DFT results

Calculations on gas-phase negative ion formation via e⁻ + C2H3F → C2H3⁻ + F (parent molecule: fluoroethylene) with CCSD(T)//ωB97X-D3(BJ) (remark: not checked against measurements) yield a 0 K thermochemical limit for the reaction of 4.61 eV.
With RPBE on rescaled PBEsol geometries, we obtain for Ru (10-11) (P6_3/mmc, No. 194) (non-reconstructed, terrace with the narrow spacing between its top two layers) (remark: not checked against measurements) an E_vac − EF of 4.74 eV. Experiment gives Ru (hcp, P63/mmc) a work function of 4.52 eV (photoelectric).